First-principles data

Task: estimate the DFT-r2SCAN result for La3PtO7 (Cmcm).
Answer: shear modulus 55.8 GPa, Young's modulus E 145 GPa, Poisson ratio (ν) 0.30, density 7.52 g/cm^3, bulk modulus (K) 114 GPa and universal anisotropy factor A$_U$ 0.65

Q: What does r²SCAN+rVV10 give for CaY$_2$Te$_3$ (P$\bar{3}$m1, trigonal)?
A: The shear modulus is 24.9 GPa, the Young's modulus E is 65.1 GPa, the Poisson ratio (ν) is 0.31, the density is 5.58 g/cm^3, the bulk modulus (K) is 56.9 GPa and the universal anisotropy factor A$_U$ is 4.4.

Task: estimate the DFT-r2SCAN result for Y$_3$PdAgAuIn$_3$ (P$\bar{6}$, hexagonal).
Answer: shear modulus 40.7 GPa, Young's modulus E 106 GPa, Poisson ratio (ν) 0.30, density 8.39 g/cm^3, bulk modulus (K) 87.7 GPa and universal anisotropy factor A$_U$ 1.2

Task: estimate the DFT-r2SCAN result for ScRuIn (I4mm, tetragonal).
Answer: shear modulus 68.4 GPa, Young's modulus E 174 GPa, Poisson ratio (ν) 0.27, density 7.99 g/cm^3, bulk modulus (K) 123 GPa and universal anisotropy factor A$_U$ 0.74

Task: estimate the DFT-r2SCAN result for Y$_6$SiS$_5$ (C2/m, monoclinic).
Answer: shear modulus 56.2 GPa, Young's modulus E 140 GPa, Poisson ratio (ν) 0.24, density 4.57 g/cm^3, bulk modulus (K) 90.5 GPa and universal anisotropy factor A$_U$ 0.95

Q: What does DFT-r2SCAN give for YAu$_2$In$_2$ (Pmmn, orthorhombic)?
A: The shear modulus is 25.6 GPa, the Young's modulus E is 69.4 GPa, the Poisson ratio (ν) is 0.36, the density is 10.2 g/cm^3, the bulk modulus (K) is 81.4 GPa and the universal anisotropy factor A$_U$ is 0.17.

Q: What does DFT-r2SCAN give for BaPr2Sc2O7 (P42/mnm)?
A: The shear modulus is 74.6 GPa, the Young's modulus E is 191 GPa, the Poisson ratio (ν) is 0.28, the density is 5.95 g/cm^3, the bulk modulus (K) is 145 GPa and the universal anisotropy factor A$_U$ is 0.05.

Q: What does DFT-r2SCAN give for Y$_{10}$In$_3$Bi$_3$ (P$\bar{6}$2m, hexagonal)?
A: The shear modulus is 41.7 GPa, the Young's modulus E is 102 GPa, the Poisson ratio (ν) is 0.22, the density is 6.59 g/cm^3, the bulk modulus (K) is 60.2 GPa and the universal anisotropy factor A$_U$ is 0.06.

Q: What does DFT-r2SCAN give for Ca$_2$Cu(AsO$_4$)$_2$·2H$_2$O (P2$_1$/c, monoclinic)?
A: The shear modulus is 39.6 GPa, the Young's modulus E is 101 GPa, the Poisson ratio (ν) is 0.28, the density is 3.74 g/cm^3, the bulk modulus (K) is 73.7 GPa and the universal anisotropy factor A$_U$ is 0.26.

Task: estimate the DFT-r2SCAN result for RhIrZn$_4$Si$_2$ (P$\bar{6}$m2, hexagonal).
Answer: shear modulus 69.0 GPa, Young's modulus E 181 GPa, Poisson ratio (ν) 0.31, density 8.74 g/cm^3, bulk modulus (K) 155 GPa and universal anisotropy factor A$_U$ 0.57

Task: estimate the DFT-r2SCAN result for cubic perovskite SrNbO$_3$.
Answer: shear modulus 90.0 GPa, Young's modulus E 233 GPa, Poisson ratio (ν) 0.30, density 5.76 g/cm^3, bulk modulus (K) 190 GPa and universal anisotropy factor A$_U$ 0.67

Q: What does DFT-r2SCAN give for Rh2SnSi (Pmmn)?
A: The shear modulus is 72.3 GPa, the Young's modulus E is 190 GPa, the Poisson ratio (ν) is 0.31, the density is 8.90 g/cm^3, the bulk modulus (K) is 167 GPa and the universal anisotropy factor A$_U$ is 0.68.

Q: What does r²SCAN+rVV10 give for InSiSe$_3$ (C2/m, monoclinic)?
A: The shear modulus is 10.3 GPa, the Young's modulus E is 27.4 GPa, the Poisson ratio (ν) is 0.32, the density is 4.98 g/cm^3, the bulk modulus (K) is 19.8 GPa and the universal anisotropy factor A$_U$ is 21.

Q: What does DFT-r2SCAN give for Nb$_2$Mo (I4/mmm, tetragonal)?
A: The shear modulus is 53.9 GPa, the Young's modulus E is 148 GPa, the Poisson ratio (ν) is 0.38, the density is 9.11 g/cm^3, the bulk modulus (K) is 203 GPa and the universal anisotropy factor A$_U$ is 1.6.

Q: What does r²SCAN+rVV10 give for BaBSe3 (P21/c)?
A: The shear modulus is 12.3 GPa, the Young's modulus E is 32.2 GPa, the Poisson ratio (ν) is 0.32, the density is 4.73 g/cm^3, the bulk modulus (K) is 28.3 GPa and the universal anisotropy factor A$_U$ is 2.3.

Task: estimate the DFT-r2SCAN result for Sr4Al6O12S (I-43m).
Answer: shear modulus 32.7 GPa, Young's modulus E 87.3 GPa, Poisson ratio (ν) 0.34, density 3.07 g/cm^3, bulk modulus (K) 89.0 GPa and universal anisotropy factor A$_U$ 0.22

Task: estimate the DFT-r2SCAN result for CaCu (P2$_1$/m, monoclinic).
Answer: shear modulus 20.6 GPa, Young's modulus E 52.8 GPa, Poisson ratio (ν) 0.28, density 3.65 g/cm^3, bulk modulus (K) 39.8 GPa and universal anisotropy factor A$_U$ 0.14
In the lab, it shows a density of 3.53 g/cm³ (β, X-ray diffraction).

Task: estimate the r²SCAN+U result for Ca$_2$NiRhO$_6$ (C2/m, monoclinic).
Answer: shear modulus 48.5 GPa, Young's modulus E 131 GPa, Poisson ratio (ν) 0.35, density 4.99 g/cm^3, bulk modulus (K) 148 GPa and universal anisotropy factor A$_U$ 1.5

Task: estimate the DFT-r2SCAN result for YZnGe (P6$_3$/mmc, hexagonal).
Answer: shear modulus 63.5 GPa, Young's modulus E 153 GPa, Poisson ratio (ν) 0.21, density 6.22 g/cm^3, bulk modulus (K) 84.4 GPa and universal anisotropy factor A$_U$ 0.16

Q: What does r²SCAN+rVV10 give for TlTbTe$_2$ (R$\bar{3}$m, rhombohedral)?
A: The shear modulus is 22.1 GPa, the Young's modulus E is 55.1 GPa, the Poisson ratio (ν) is 0.25, the density is 7.52 g/cm^3, the bulk modulus (K) is 36.2 GPa and the universal anisotropy factor A$_U$ is 1.4.
When TlTbTe2 (R-3m) is measured, the density is 7.31 g/cm³ (α-NaFeO2 type, X-ray density).

Task: estimate the DFT-r2SCAN result for TiV$_4$Mo$_3$ (P4/mmm, tetragonal).
Answer: shear modulus 44.0 GPa, Young's modulus E 122 GPa, Poisson ratio (ν) 0.39, density 7.71 g/cm^3, bulk modulus (K) 188 GPa and universal anisotropy factor A$_U$ 2.4

Q: What does r²SCAN+rVV10 give for Ba$_2$CaSe$_3$ (P$\bar{3}$m1, trigonal)?
A: The shear modulus is 25.9 GPa, the Young's modulus E is 65.0 GPa, the Poisson ratio (ν) is 0.25, the density is 4.71 g/cm^3, the bulk modulus (K) is 44.1 GPa and the universal anisotropy factor A$_U$ is 0.83.

Q: What does DFT-r2SCAN give for Nd$_4$MgIr (F$\bar{4}$3m, cubic)?
A: The shear modulus is 23.4 GPa, the Young's modulus E is 61.2 GPa, the Poisson ratio (ν) is 0.31, the density is 7.42 g/cm^3, the bulk modulus (K) is 53.2 GPa and the universal anisotropy factor A$_U$ is 0.01.

Q: What does DFT-r2SCAN give for TaNi4B2 (Cmmm)?
A: The shear modulus is 132 GPa, the Young's modulus E is 340 GPa, the Poisson ratio (ν) is 0.29, the density is 10.6 g/cm^3, the bulk modulus (K) is 268 GPa and the universal anisotropy factor A$_U$ is 0.65.

Task: estimate the DFT-r2SCAN result for Ca3ZnAl3Ge2 (P-62m).
Answer: shear modulus 45.3 GPa, Young's modulus E 109 GPa, Poisson ratio (ν) 0.20, density 3.65 g/cm^3, bulk modulus (K) 61.5 GPa and universal anisotropy factor A$_U$ 0.24

Task: estimate the DFT-r2SCAN result for Sc$_4$TeSe$_2$ (Cmcm, orthorhombic).
Answer: shear modulus 31.7 GPa, Young's modulus E 84.0 GPa, Poisson ratio (ν) 0.32, density 4.97 g/cm^3, bulk modulus (K) 79.1 GPa and universal anisotropy factor A$_U$ 0.81

Task: estimate the DFT-r2SCAN result for Rh2BiSb (P21/c).
Answer: shear modulus 47.4 GPa, Young's modulus E 127 GPa, Poisson ratio (ν) 0.34, density 11.1 g/cm^3, bulk modulus (K) 132 GPa and universal anisotropy factor A$_U$ 0.65

Q: What does DFT-r2SCAN give for TaCoRuRh (Pmmm, orthorhombic)?
A: The shear modulus is 119 GPa, the Young's modulus E is 309 GPa, the Poisson ratio (ν) is 0.29, the density is 13.3 g/cm^3, the bulk modulus (K) is 248 GPa and the universal anisotropy factor A$_U$ is 1.3.

Q: What does DFT-r2SCAN give for BiMgMnO$_6$ (P$\bar{1}$, triclinic)?
A: The shear modulus is 65.5 GPa, the Young's modulus E is 168 GPa, the Poisson ratio (ν) is 0.28, the density is 6.31 g/cm^3, the bulk modulus (K) is 119 GPa and the universal anisotropy factor A$_U$ is 0.69.

Q: What does r²SCAN+rVV10 give for Hf$_3$Te$_4$ (C2/m, monoclinic)?
A: The shear modulus is 40.6 GPa, the Young's modulus E is 102 GPa, the Poisson ratio (ν) is 0.26, the density is 9.45 g/cm^3, the bulk modulus (K) is 70.5 GPa and the universal anisotropy factor A$_U$ is 0.80.

Q: What does DFT-r2SCAN give for D0a MoNi$_3$?
A: The shear modulus is 97.6 GPa, the Young's modulus E is 260 GPa, the Poisson ratio (ν) is 0.33, the density is 9.79 g/cm^3, the bulk modulus (K) is 255 GPa and the universal anisotropy factor A$_U$ is 0.51.

Task: estimate the DFT-r2SCAN result for Y$_3$Co$_4$ (Immm, orthorhombic).
Answer: shear modulus 37.6 GPa, Young's modulus E 98.3 GPa, Poisson ratio (ν) 0.31, density 6.16 g/cm^3, bulk modulus (K) 85.0 GPa and universal anisotropy factor A$_U$ 0.18